PET-MAD-S 1.6 (machine-learned potential) predicts that the (110) surface of La2AsSe (P4/mmm) (9.1 Å film) has a surface energy per unit area of 0.62 J/m2.
HSE06 predicts that a neutral Al vacancy in Zr₃AlO (Cmcm, no. 63) (30-atom supercell) has a density of states within about 0.4 eV of the Fermi energy of 0.469 states/eV per atom.
r²SCAN gives Cd-site Ag (site 2 of 2) in MgCd₂Te₃ (Cc, no. 9) (1-in-12 replacement) an energy of substitution of 1.70 eV.
HSE06+D3 gives a 2D slab of SnPtO₄ (C2/m, no. 12) (3 layers thick) an avg. NN distance rNN of 2.026 angstrom, a z_max − z_min of the atomic positions of 10.66 angstrom and a mean layer spacing of 4.366 angstrom.